Relaxed structures from a DFT study of one V atom on free-standing monolayer 1H-WSe2 with two neighbouring Se vacancies in the upper face

They can include metastable forms and reference structures, such as a clean host or a free molecule. Learned potentials proposed many of the starting structures, and made any amorphous part.

A slab (Se52VW27, net moment 3 μB), relaxed in r2SCAN+rVV10:
80
Lattice="14.8463 8.5715 0 -14.8463 8.5715 0 0 0 17" pbc="T T F"
Se -0.848 1.503 6.616
Se 0.812 15.706 6.662
Se 12.352 7.135 6.836
Se 2.436 1.487 6.872
Se -2.501 4.313 6.91
Se 0.835 4.307 6.92
Se -10.7 7.133 6.895
Se 10.724 10.025 6.925
Se 2.499 12.839 6.91
Se -0.842 12.862 6.931
Se -5.778 4.298 6.992
Se 4.124 4.269 7.046
Se 2.484 7.147 7.017
Se -7.435 7.17 7.018
Se -4.143 7.177 7.013
Se -0.835 7.187 6.98
Se 9.091 7.157 7.029
Se -9.114 10.03 7.041
Se -2.488 10.032 7.022
Se 0.818 10.011 6.993
Se 4.137 9.988 7.014
Se 7.437 9.99 7.017
Se 5.802 12.843 6.978
Se -4.137 12.872 7.02
Se 7.412 4.295 7.063
Se 5.783 7.133 7.056
Se -5.799 10.027 7.055
W 14.098 8.212 8.294
W -12.51 8.073 8.428
W -2.35 2.343 8.471
W 0.653 2.304 8.454
W 0.832 13.933 8.493
W -4.118 5.238 8.641
W -0.834 5.229 8.584
W 10.84 8.138 8.601
W 2.467 10.977 8.638
W 4.109 13.814 8.584
W -2.428 13.879 8.606
W 4.016 2.339 8.674
W -7.428 5.247 8.661
W 2.451 5.219 8.662
W 5.759 5.231 8.727
W 9.091 5.261 8.703
W -9.133 8.102 8.655
W -5.79 8.107 8.698
W -2.477 8.114 8.673
W 0.818 8.105 8.663
W 4.121 8.097 8.698
W 7.45 8.106 8.703
W -7.457 10.962 8.724
W -4.123 10.984 8.7
W -0.812 11 8.653
W 5.786 10.959 8.671
W 9.109 10.963 8.651
Se 2.086 1.251 10.249
Se -2.414 4.189 10.226
Se 0.739 4.153 10.219
Se -10.912 7.154 10.217
Se 10.899 10.03 10.237
Se 2.423 12.96 10.235
Se -2.152 15.881 10.217
Se -5.756 4.292 10.319
Se -7.477 7.15 10.334
Se -4.115 7.13 10.335
Se -0.828 7.108 10.303
Se 2.446 7.125 10.34
Se 9.188 7.202 10.322
Se -9.168 9.979 10.348
Se -2.448 10.035 10.339
Se 0.827 10.031 10.317
Se 4.11 10.035 10.332
Se 7.463 10.026 10.342
Se -4.053 12.928 10.331
Se 5.741 12.888 10.303
Se -0.75 13.009 10.265
V 0.632 15.951 10.253
Se 4.056 4.241 10.353
Se 7.43 4.303 10.384
Se 5.78 7.157 10.371
Se -5.78 10.013 10.37

A slab (Se52VW27, net moment 1 μB), relaxed in r2SCAN+rVV10:
80
Lattice="14.8463 8.5715 0 -14.8463 8.5715 0 0 0 17" pbc="T T F"
V -12.291 8.176 6.005
Se -0.946 1.488 7.249
Se 0.704 15.619 7.202
Se 2.381 1.518 7.49
Se -2.546 4.341 7.533
Se 0.787 4.324 7.52
Se -10.684 7.103 7.512
Se 12.389 7.202 7.513
Se 2.47 12.781 7.501
Se -5.808 4.304 7.616
Se 2.461 7.131 7.641
Se -7.434 7.172 7.631
Se -4.163 7.186 7.636
Se -0.862 7.193 7.602
Se 9.076 7.16 7.644
Se -9.114 10.036 7.637
Se -2.51 10.03 7.637
Se 0.8 9.984 7.613
Se 4.121 9.961 7.633
Se 7.414 9.982 7.641
Se 10.681 10.042 7.557
Se -0.83 12.833 7.555
Se 5.789 12.816 7.588
Se -4.122 12.897 7.639
Se 4.106 4.278 7.657
Se 7.41 4.306 7.685
Se 5.767 7.127 7.678
Se -5.802 10.04 7.672
W 14.221 8.274 8.936
W -12.623 7.918 9.05
W -2.39 2.398 9.103
W 0.515 2.361 9.079
W 0.901 13.907 9.08
W -0.865 5.243 9.206
W 10.792 8.164 9.229
W 4.076 13.776 9.183
W -2.395 13.89 9.22
W 4.021 2.332 9.267
W 2.413 5.195 9.276
W 5.739 5.227 9.342
W -7.461 5.252 9.277
W -4.153 5.255 9.27
W 9.093 5.273 9.324
W -9.137 8.119 9.258
W -5.805 8.118 9.316
W -2.501 8.123 9.297
W 0.798 8.093 9.287
W 4.102 8.081 9.322
W 7.434 8.098 9.326
W 5.762 10.945 9.292
W -7.472 10.963 9.331
W -4.128 11.001 9.318
W -0.825 10.974 9.271
W 2.453 10.953 9.256
W 9.07 10.973 9.277
Se 2.035 1.202 10.745
Se -10.948 7.141 10.799
Se 12.711 7.374 10.752
Se -0.714 13.004 10.846
Se -2.448 4.219 10.868
Se 0.692 4.152 10.863
Se -5.796 4.303 10.944
Se -0.854 7.114 10.929
Se -7.504 7.159 10.947
Se 0.811 10.017 10.942
Se 10.861 10.051 10.868
Se 2.409 12.95 10.857
Se 5.705 12.884 10.917
Se -4.032 12.953 10.945
Se 4.027 4.214 10.96
Se 7.42 4.302 10.994
Se -4.141 7.145 10.963
Se 2.425 7.1 10.957
Se 5.763 7.143 10.995
Se 9.17 7.202 10.953
Se -9.193 9.979 10.96
Se -5.794 10.03 10.984
Se -2.468 10.043 10.965
Se 4.09 10.019 10.957
Se 7.435 10.019 10.968

A slab (Se52VW27, net moment 3 μB), relaxed in r2SCAN+rVV10:
80
Lattice="14.8463 8.5715 0 -14.8463 8.5715 0 0 0 17" pbc="T T F"
Se 0.871 15.667 6.617
Se -0.845 1.429 6.663
Se 12.348 7.137 6.835
Se -2.484 4.324 6.91
Se 0.821 4.319 6.895
Se -10.706 7.15 6.92
Se -12.348 9.947 6.873
Se 10.711 9.991 6.931
Se 2.477 12.829 6.91
Se -0.809 12.855 6.925
Se 4.122 4.244 7.041
Se -5.774 4.283 6.993
Se 2.485 7.128 7.017
Se 9.072 7.133 7.019
Se -7.422 7.157 7.016
Se -4.135 7.169 7.013
Se -0.83 7.183 6.977
Se -9.094 10.017 7.045
Se -2.484 10.025 7.017
Se 0.826 9.998 6.992
Se 4.137 9.976 7.013
Se 7.437 9.981 7.021
Se 5.799 12.835 6.979
Se -4.111 12.874 7.029
Se 5.777 7.116 7.055
Se -5.785 10.022 7.056
Se -7.428 12.852 7.063
W -0.694 16.681 8.294
W 0.73 2.281 8.428
W -2.371 2.334 8.493
W -12.531 7.994 8.454
W 0.847 13.945 8.471
W -4.114 5.228 8.637
W -0.835 5.231 8.584
W 10.799 8.109 8.606
W 2.47 10.966 8.641
W 4.104 13.814 8.584
W -2.386 13.897 8.601
W -7.425 5.236 8.662
W 2.443 5.192 8.654
W 5.758 5.213 8.723
W 9.094 5.251 8.703
W -9.108 8.093 8.662
W -5.781 8.1 8.698
W -2.469 8.111 8.671
W 0.824 8.096 8.661
W 4.119 8.084 8.698
W 7.444 8.089 8.7
W -10.82 10.889 8.674
W 5.782 10.95 8.672
W 9.114 10.948 8.653
W -7.444 10.952 8.726
W -4.108 10.978 8.703
W -0.805 10.986 8.65
Se 0.734 4.126 10.216
Se -2.418 4.199 10.235
Se -10.887 7.144 10.219
Se 12.669 7.346 10.217
Se -0.718 13.003 10.237
Se 2.414 12.966 10.226
V -0.721 1.149 10.253
Se 4.051 4.223 10.348
Se -5.753 4.281 10.317
Se -7.46 7.136 10.339
Se -4.107 7.122 10.332
Se -0.822 7.108 10.302
Se 2.446 7.101 10.333
Se 9.162 7.177 10.331
Se -12.727 9.762 10.25
Se -2.439 10.03 10.341
Se 0.832 10.021 10.319
Se 4.11 10.023 10.334
Se 7.46 10.014 10.339
Se 10.884 9.997 10.264
Se -4.023 12.935 10.321
Se 5.735 12.881 10.302
Se 7.434 4.292 10.383
Se 5.775 7.14 10.37
Se -9.153 9.972 10.352
Se -5.765 10.007 10.371

A slab (Se52VW27, net moment 3 μB), relaxed in r2SCAN+rVV10:
80
Lattice="14.8463 8.5715 0 -14.8463 8.5715 0 0 0 17" pbc="T T F"
Se -0.838 1.598 6.598
Se 12.188 7.058 6.722
Se 2.439 1.476 6.944
Se -2.525 4.359 6.898
Se -10.667 7.129 6.925
Se 10.657 10.05 6.893
Se -0.856 12.833 6.947
Se 2.529 12.805 6.912
Se -5.799 4.321 6.987
Se 0.835 4.307 6.964
Se 2.463 7.128 7.043
Se 8.995 7.139 6.994
Se -7.411 7.176 7.029
Se -4.145 7.192 7.029
Se -0.844 7.182 7.003
Se 0.812 9.994 7.031
Se 4.127 9.959 7.024
Se 7.392 9.992 7.004
Se 5.786 12.849 7.01
Se 4.115 4.269 7.07
Se 7.402 4.289 7.079
Se 5.743 7.118 7.062
Se -9.099 10.027 7.069
Se -5.792 10.035 7.078
Se -2.495 10.023 7.052
Se -4.135 12.863 7.063
Se 0.731 15.756 7.074
V 13.554 8.388 8.113
W -2.405 2.399 8.444
W 0.651 2.341 8.513
W -0.855 5.228 8.608
W -4.135 5.251 8.648
W -12.302 8.131 8.565
W 10.714 8.132 8.552
W 9.062 10.976 8.63
W 0.847 13.703 8.561
W 4.106 13.817 8.628
W -2.417 13.894 8.639
W 4.04 2.356 8.71
W 2.44 5.212 8.7
W 5.75 5.231 8.744
W -7.424 5.258 8.675
W 9.07 5.276 8.711
W -9.083 8.092 8.684
W -5.781 8.115 8.721
W -2.484 8.108 8.7
W 0.806 8.086 8.693
W 4.102 8.08 8.719
W 7.404 8.106 8.697
W 2.486 10.944 8.664
W 5.767 10.943 8.682
W -7.448 10.966 8.748
W -4.124 10.978 8.735
W -0.829 10.985 8.692
W 0.284 15.973 9.572
Se -2.446 4.187 10.24
Se 12.545 7.372 10.216
Se 10.842 10.042 10.194
Se 2.175 1.336 10.313
Se 0.708 4.163 10.272
Se -5.767 4.286 10.322
Se -10.793 7.141 10.306
Se -0.842 7.097 10.333
Se 9.128 7.215 10.324
Se 0.828 10.008 10.343
Se 7.447 10.026 10.341
Se -4.063 12.948 10.345
Se 2.466 12.888 10.301
Se 5.751 12.874 10.317
Se -0.79 12.956 10.343
Se 4.062 4.25 10.389
Se 7.429 4.311 10.401
Se -7.444 7.144 10.365
Se -4.12 7.124 10.359
Se 2.433 7.113 10.374
Se 5.764 7.153 10.388
Se -9.14 9.982 10.377
Se -5.779 10.018 10.402
Se -2.459 10.02 10.378
Se 4.116 10.007 10.36

A slab (Se52VW27, net moment 3 μB), relaxed in r2SCAN+rVV10:
80
Lattice="14.8463 8.5715 0 -14.8463 8.5715 0 0 0 17" pbc="T T F"
Se -2.546 4.612 6.633
Se -0.999 1.616 6.656
Se 0.916 15.557 6.667
Se 2.386 1.407 6.828
Se 0.817 4.3 6.82
Se -10.664 7.108 6.831
Se 10.67 9.986 6.845
Se 2.572 12.734 6.81
Se 4.109 4.248 6.943
Se -5.8 4.299 6.884
Se 2.497 7.121 6.918
Se 9.079 7.117 6.915
Se -7.429 7.163 6.911
Se -4.18 7.277 6.879
Se -0.813 7.252 6.858
Se 4.176 9.939 6.934
Se -9.116 10.007 6.942
Se -2.493 10.046 6.915
Se 0.861 9.993 6.908
Se 7.448 9.979 6.945
Se -5.807 10.062 6.947
Se -0.823 12.799 6.864
Se 5.809 12.814 6.91
Se 7.422 4.294 6.982
Se 5.792 7.111 6.971
Se -4.093 12.906 6.961
Se -2.261 15.829 7.105
W -2.533 2.775 8.261
W 0.628 2.344 8.401
W -0.864 5.298 8.446
W -12.432 7.994 8.407
W 0.928 13.696 8.44
W -4.149 5.346 8.497
W 4.12 13.781 8.521
W 4.011 2.319 8.571
W -7.418 5.25 8.57
W 2.429 5.201 8.563
W 5.747 5.209 8.632
W 9.099 5.265 8.639
W 10.695 8.028 8.596
W -9.097 8.081 8.567
W -5.808 8.145 8.59
W -2.488 8.14 8.554
W 0.843 8.098 8.564
W 4.129 8.059 8.615
W 7.464 8.077 8.624
W -0.798 10.941 8.572
W 2.524 10.916 8.574
W 5.801 10.924 8.604
W -7.467 10.956 8.625
W -4.127 10.986 8.609
W 9.127 10.967 8.551
W -2.391 13.793 8.62
V 13.123 9.143 8.753
W -0.165 15.991 8.827
Se 2.158 1.283 10.12
Se 0.679 4.179 10.126
Se -2.48 4.394 10.138
Se 11.024 10.051 10.117
Se -5.732 4.312 10.206
Se -10.848 7.127 10.165
Se -7.455 7.148 10.249
Se -0.829 7.141 10.188
Se -4.14 7.191 10.223
Se -2.458 10.013 10.249
Se 0.854 9.983 10.241
Se -0.702 12.861 10.219
Se 2.501 12.865 10.211
Se 5.771 12.867 10.226
Se 4.035 4.215 10.251
Se 7.413 4.283 10.292
Se 2.443 7.089 10.251
Se 5.779 7.124 10.286
Se 9.104 7.155 10.326
Se -9.172 9.97 10.252
Se -5.794 10.026 10.277
Se 4.148 9.974 10.271
Se 7.503 10.016 10.258
Se -4.07 12.879 10.284
Se -2.253 15.725 10.367

A slab (Se52VW27, net moment 3 μB), relaxed in r2SCAN+rVV10:
80
Lattice="14.8463 8.5715 0 -14.8463 8.5715 0 0 0 17" pbc="T T F"
V -0.881 16.624 5.978
Se 0.946 15.64 7.236
Se -0.84 1.548 7.276
Se 12.273 7.106 7.423
Se 2.491 1.462 7.527
Se -2.498 4.314 7.587
Se 0.859 4.309 7.577
Se -10.7 7.192 7.581
Se -0.82 7.175 7.641
Se 0.835 10.003 7.649
Se 10.722 10.056 7.574
Se -0.799 12.845 7.556
Se 2.48 12.841 7.578
Se 5.791 12.871 7.642
Se -5.779 4.316 7.657
Se 4.142 4.293 7.684
Se 7.427 4.305 7.701
Se -7.418 7.176 7.675
Se -4.129 7.175 7.675
Se 2.493 7.155 7.674
Se 5.782 7.151 7.703
Se 9.065 7.169 7.658
Se -9.073 10.037 7.683
Se -5.779 10.026 7.702
Se -2.476 10.019 7.668
Se 4.14 10.002 7.673
Se 7.429 10.015 7.672
Se -4.126 12.861 7.653
W -0.678 16.719 8.898
W -2.353 2.334 9.146
W 0.715 2.292 9.108
W -12.538 8.091 9.098
W 0.813 13.955 9.123
W -0.816 5.22 9.249
W 10.806 8.164 9.231
W -2.388 13.872 9.22
W 4.095 13.852 9.245
W 4.064 2.363 9.313
W -4.113 5.244 9.309
W 2.468 5.225 9.315
W -7.429 5.263 9.326
W 9.107 5.275 9.332
W -9.099 8.123 9.316
W -2.461 8.112 9.33
W 0.829 8.105 9.322
W 7.448 8.121 9.347
W -4.105 10.986 9.344
W -0.801 10.995 9.296
W 2.471 10.98 9.302
W 5.781 10.981 9.331
W 9.108 10.977 9.305
W 5.775 5.246 9.367
W -5.774 8.114 9.356
W 4.127 8.111 9.355
W -7.432 10.975 9.367
Se 12.693 7.338 10.75
Se 2.196 1.29 10.861
Se 0.765 4.137 10.877
Se -2.404 4.186 10.891
Se -10.906 7.198 10.865
Se 10.889 10.024 10.897
Se -0.74 13.014 10.888
Se 2.397 12.993 10.876
Se -5.756 4.298 10.982
Se 4.081 4.255 11
Se 7.454 4.321 11.02
Se -4.101 7.138 10.998
Se -0.814 7.103 10.963
Se 2.458 7.127 10.997
Se -7.46 7.162 11
Se 5.791 7.166 11.022
Se 9.188 7.209 10.96
Se -9.136 10.004 11.002
Se -5.759 10.029 11.02
Se -2.436 10.042 10.989
Se 0.83 10.036 10.976
Se 4.115 10.048 10.996
Se 7.461 10.038 10.994
Se -4.021 12.949 10.954
Se 5.724 12.914 10.964
